Hg<sub>2</sub>GeSiP<sub>4</sub> (space group I-4)
functional: DFT-r2SCAN
elastic tensor component C<sub>11</sub>: 120 GPa
elastic tensor component C<sub>12</sub>: 58.0 GPa
elastic tensor component C<sub>13</sub>: 62.6 GPa
elastic tensor component C<sub>33</sub>: 112 GPa
elastic tensor component C<sub>44</sub>: 56.7 GPa
elastic tensor component C<sub>66</sub>: 57.2 GPa

MgNiGa<sub>4</sub>O<sub>8</sub> (space group R3m)
functional: r2SCAN+U and HSE06
elastic tensor component C<sub>11</sub>: 337 GPa
elastic tensor component C<sub>12</sub>: 136 GPa
elastic tensor component C<sub>13</sub>: 118 GPa
elastic tensor component C<sub>33</sub>: 336 GPa
elastic tensor component C<sub>44</sub>: 73.7 GPa
elastic tensor component C<sub>14</sub>: 28.5 GPa

Sc<sub>2</sub>Zr<sub>5</sub>O<sub>13</sub> (space group R3)
functional: DFT-r2SCAN
elastic tensor component C<sub>11</sub>: 342 GPa
elastic tensor component C<sub>12</sub>: 131 GPa
elastic tensor component C<sub>13</sub>: 160 GPa
elastic tensor component C<sub>33</sub>: 309 GPa
elastic tensor component C<sub>44</sub>: 120 GPa
elastic tensor component C<sub>14</sub>: 24.0 GPa

GeRuS (space group Pmn2<sub>1</sub>)
functional: DFT-r2SCAN
elastic tensor component C<sub>11</sub>: 263 GPa
elastic tensor component C<sub>12</sub>: 96.6 GPa
elastic tensor component C<sub>13</sub>: 39.5 GPa
elastic tensor component C<sub>22</sub>: 306 GPa
elastic tensor component C<sub>23</sub>: 98.1 GPa
elastic tensor component C<sub>33</sub>: 347 GPa

Li<sub>2</sub>SiF<sub>6</sub> (space group P321)
functional: DFT-r2SCAN
elastic tensor component C<sub>11</sub>: 109 GPa
elastic tensor component C<sub>12</sub>: 37.1 GPa
elastic tensor component C<sub>13</sub>: 27.6 GPa
elastic tensor component C<sub>33</sub>: 83.0 GPa
elastic tensor component C<sub>44</sub>: 25.9 GPa
elastic tensor component C<sub>14</sub>: -1.1 GPa

Ca<sub>3</sub>Mo<sub>2</sub>O<sub>7</sub> (space group Cc)
functional: r2SCAN+U and HSE06
elastic tensor component C<sub>46</sub>: -3.5 GPa

Cs2S3 (space group Cmc21)
functional: r2SCAN+rVV10 and r2SCAN
elastic tensor component C<sub>11</sub>: 23.6 GPa
elastic tensor component C<sub>12</sub>: 15.3 GPa
elastic tensor component C<sub>13</sub>: 10.4 GPa
elastic tensor component C<sub>22</sub>: 24.0 GPa
elastic tensor component C<sub>23</sub>: 11.2 GPa
elastic tensor component C<sub>33</sub>: 20.2 GPa

CuScAs2O7 (space group C2)
functional: DFT-r2SCAN
elastic tensor component C<sub>44</sub>: 35.0 GPa
elastic tensor component C<sub>55</sub>: 63.5 GPa
elastic tensor component C<sub>66</sub>: 22.8 GPa
elastic tensor component C<sub>15</sub>: -16.6 GPa
elastic tensor component C<sub>25</sub>: 19.4 GPa
elastic tensor component C<sub>35</sub>: 20.9 GPa

ZnMnO<sub>2</sub> (space group I-42d)
functional: r2SCAN+U and HSE06
elastic tensor component C<sub>11</sub>: 159 GPa
elastic tensor component C<sub>12</sub>: 126 GPa
elastic tensor component C<sub>13</sub>: 123 GPa
elastic tensor component C<sub>33</sub>: 148 GPa
elastic tensor component C<sub>44</sub>: 51.3 GPa
elastic tensor component C<sub>66</sub>: 48.9 GPa

Ca<sub>6</sub>Co(CN<sub>2</sub>)<sub>2</sub>N<sub>3</sub> (space group P2<sub>1</sub>2<sub>1</sub>2)
functional: r2SCAN and PBEsol+U
elastic tensor component C<sub>44</sub>: 13.3 GPa
elastic tensor component C<sub>55</sub>: 39.5 GPa
elastic tensor component C<sub>66</sub>: 41.4 GPa

CsAlF<sub>4</sub> (space group P-62m)
functional: DFT-r2SCAN
elastic tensor component C<sub>11</sub>: 57.9 GPa
elastic tensor component C<sub>12</sub>: 19.3 GPa
elastic tensor component C<sub>13</sub>: 20.3 GPa
elastic tensor component C<sub>33</sub>: 143 GPa
elastic tensor component C<sub>44</sub>: 21.8 GPa

BaSrBiSbO<sub>6</sub> (space group R3)
functional: DFT-r2SCAN
elastic tensor component C<sub>15</sub>: -14.9 GPa